{"compound": "reaction Mo(PF3)6(g) + 12 (CH3)3CNH2(g) → Mo(s) + 12 CH3C(CH2)CH3(g) + 6 N2(g) + 6 PH3(g) + 18 HF(g)", "method": "rev-vdW-DF2", "remark": "this method missed its lab check, putting depositions too far uphill", "ZPE-uncorrected reaction energy (electronic energies only) [eV]": 29.90, "Gibbs free energy of reaction at 200 °C and 1 bar partial pressure of each gas [eV]": 4.79, "Gibbs free energy of reaction at 300 °C and 1 bar partial pressure of each gas [eV]": 0.33, "Gibbs free energy of reaction at 400 °C and 1 bar partial pressure of each gas [eV]": -4.15}
{"compound": "reaction Ru(C6H6)(tmm)(g) + 8 H2O(g) → Ru(s) + C6H6(g) + 4 CO2(g) + 11 H2(g)", "system": "tmm: trimethylenemethane", "method": "optB88-vdW//rev-vdW-DF2", "remark": "this method missed its lab check, putting depositions too far uphill", "ZPE-uncorrected reaction energy (electronic energies only) [eV]": 1.56, "Gibbs free energy of reaction at 200 °C and 1 bar partial pressure of each gas [eV]": -4.00, "Gibbs free energy of reaction at 300 °C and 1 bar partial pressure of each gas [eV]": -4.75, "Gibbs free energy of reaction at 400 °C and 1 bar partial pressure of each gas [eV]": -5.54}
{"compound": "the reaction Rh(hfac)(CO)2(g) + 2 NH3(g) → Rh(s) + CF3CHO(g) + 2 HCN(g) + 3 CO(g) + 1/2 H2(g) + 3 HF(g)", "system": "hfac: hexafluoroacetylacetonate", "method": "RPBE//rev-vdW-DF2", "remark": "this method missed its lab check, putting depositions too far uphill", "ZPE-uncorrected reaction energy (electronic energies only) [eV]": 4.34, "Gibbs free energy of reaction at 200 °C and 1 bar partial pressure of each gas [eV]": -1.13, "Gibbs free energy of reaction at 300 °C and 1 bar partial pressure of each gas [eV]": -2.14, "Gibbs free energy of reaction at 400 °C and 1 bar partial pressure of each gas [eV]": -3.15}
{"compound": "reaction CoCp(CO)2(g) + 2 SiH2I2(g) → CoSi2(s) + 5/2 C2H2(g) + 2 CO(g) + 4 HI(g)", "method": "r2SCAN+rVV10//rev-vdW-DF2", "remark": "this method missed its lab check, putting depositions too far uphill", "ZPE-uncorrected reaction energy (electronic energies only) [eV]": 8.38, "Gibbs free energy of reaction at 200 °C and 1 bar partial pressure of each gas [eV]": 4.19, "Gibbs free energy of reaction at 300 °C and 1 bar partial pressure of each gas [eV]": 3.42, "Gibbs free energy of reaction at 400 °C and 1 bar partial pressure of each gas [eV]": 2.65}